First-principles data

Within DFT (r2SCAN), NiCu3 (Cmmm) (at 1.5 GPa) is found to have a V/N of 11.1 Å³ per atom.